Simulation summary

Compound & Symmetry & Case & Method & Result \\
\hline
GeSiO4 & C2 & - & r²SCAN & K$_{0}$ 42 GPa \\
orthorhombic Sc$_{2}$ZrO & No. 65 & - & r²SCAN & average volume per atom 17.6 Å^3/atom \\
trigonal MgZr$_{2}$N$_{3}$ & No. 164 & - & r²SCAN & calculated density 5.91 g/cm^3; cohesive energy of the solid 6.28 eV per atom; N(E$_{F}$) 0.181 per eV per atom \\
cubic K$_{6}$Mo$_{2}$O$_{9}$ & No. 225 & - & r²SCAN & magnetic moment per atom 0.00 μB/atom \\
cubic Co$_{2}$WAl & No. 225 & - & r²SCAN & rms group velocity of electrons at the Fermi energy 4.24 10⁵ m/s; plasma frequency along the a axis 3.97 eV; plasma energy along the b direction 3.97 eV; plasma frequency for light polarized along c 3.97 eV \\
half-Heusler LiMgSb & - & - & r2SCAN+rVV10 & calculated density 3.55 g/cm^3; E$_{hull}$ (compound itself excluded from the hull) 213 meV atom⁻¹; cohesive energy of the solid 2.55 eV per atom \\
hexagonal BaPt$_{2}$Au$_{3}$ & No. 191 & (30$\bar{3}$1) surface & r²SCAN & electron work function 4.08 eV \\
2H-VTe$_{2}$ & - & - & r2SCAN+rVV10 & calculated density 6.47 g/cm^3; E$_{hull}$ (compound itself excluded from the hull) 136 meV atom⁻¹; cohesive energy of the solid 3.72 eV per atom \\
triclinic Li$_{29}$MgZnO(CN$_{2}$)$_{15}$(NH$_{2}$) & No. 1 & - & r2SCAN+rVV10 & self-trapped hole (STH) level above E$_{v}$ 1.63 eV; E$_{ST}$ (hole) 0.79 eV \\
ordered inverse spinel MgGa$_{2}$O$_{4}$ & No. 91 & - & r2SCANh & ΔE$_{f}$ -2.42 eV per atom \\
monoclinic Lu$_{7}$GeNb$_{7}$WO$_{32}$ & No. 3 & - & r²SCAN & calculated density 7.69 g/cm^3 \\
BaAgAl3 & I4mm & - & r²SCAN & shear modulus 33 GPa; E 83 GPa \\